Simulation summary

Formula	Case	Functional	Remark	¹⁷O quadrupolar coupling constant C_Q [MHz]
low-density amorphous InGaZnO4 (4.75 g/cm³)	O atom (bonded to 2 In and 1 Ga; 2.73 Å from the defect) at an O vacancy holding two H (charge 0; as two H on metals; the missing O was bonded to 2 In and 1 Ga; nearest metals Ga at 1.7 Å, In at 2.0 Å, In at 2.4 Å, Ga at 3.3 Å and Zn at 3.8 Å)	HSE06 on r2SCAN geometries	such values missed their lab check; a learned potential made the glass	5.79